Calculated properties

1. LaGaO3 (space group Imma): DFT-r2SCAN electron effective mass mn* (density of states) 0.44 m₀, effective density of states at the conduction band edge at 300 K 7.4e+18 cm^-3, energy offset of the second conduction band from the first 0.47 eV, hole effective mass mp* 1.7 m₀, valence band DOS mass 4.2 m₀, effective density of states in the valence band at 300 K 2.2e+20 cm^-3
2. K2La2IrO7 (space group R-3c): DFT-r2SCAN electron effective mass mn* (density of states) 11 m₀, effective density of states at the conduction band edge at 300 K 9.2e+20 cm^-3, energy distance to the next-lowest conduction band with the same spin orientation 0.00 eV, hole effective mass mp* 8.7 m₀, valence band DOS mass 12 m₀, effective density of states in the valence band at 300 K 1e+21 cm^-3
3. CaYCuSeS2 (space group Cmcm): DFT-r2SCAN electron effective mass mn* (density of states) 1.1 m₀, effective density of states at the conduction band edge at 300 K 2.9e+19 cm^-3, energy offset of the second conduction band from the first 0.26 eV, hole effective mass mp* 1.1 m₀, valence band DOS mass 2.3 m₀, effective density of states in the valence band at 300 K 8.7e+19 cm^-3
4. InTiVI6 (space group C2): r²SCAN+U+rVV10 electron effective mass mn* (density of states) 4.7 m₀, effective density of states at the conduction band edge at 300 K 2.5e+20 cm^-3, energy distance to the next-lowest conduction band with the same spin orientation 0.02 eV, opposite-spin CB edge relative to the overall CB minimum 0.76 eV, hole effective mass mp* 0.53 m₀, valence band DOS mass 0.44 m₀